First-principles data

Crystal, Space group, Case, Functional, Remark, Result
InAs, No. 216, "under a constant hydrostatic pressure of 4 GPa, in tension along [111], other stresses relaxed, stress and strain counted from the hydrostatic state", HSE06 on r2SCAN geometries, on a coarse k-mesh that may miss the band edges, bandgap at the r2SCAN peak stress 0.00 eV
InP, No. 216, "ordered C-for-P substitution (1 per 8 P sites), neutral In8P7C cell of symmetry F-43m, in shear on (111) along [11-2], other stresses relaxed", r2SCAN, on a k-mesh that may miss the band edges, "calculated band gap at 17.5% shear strain (highest occupied to lowest unoccupied level, zero if the dopant adds carriers) 0.00 eV; calculated band gap at 21% shear strain (highest occupied to lowest unoccupied level, zero if the dopant adds carriers) 0.00 eV; calculated band gap at 24.5% shear strain (highest occupied to lowest unoccupied level, zero if the dopant adds carriers) 0.00 eV; calculated band gap at 28% shear strain (highest occupied to lowest unoccupied level, zero if the dopant adds carriers) 0.00 eV; calculated band gap at 31.5% shear strain (highest occupied to lowest unoccupied level, zero if the dopant adds carriers) 0.00 eV; calculated band gap at 35% shear strain (highest occupied to lowest unoccupied level, zero if the dopant adds carriers) 0.00 eV"